{"compound": "Cu", "space_group": "Fm-3m", "system": "solute Mn on the (111) surface, unreconstructed, with the A step (close-packed, with a square microfacet), on the vicinal (557) surface with terraces 12.4 Å wide, one Mn per 7.6 Å of step, with Mn as an adatom on the terrace, in an fcc hollow", "method": "DFT (PBEsol)", "magnetic moment of Mn [μB]": 4.2}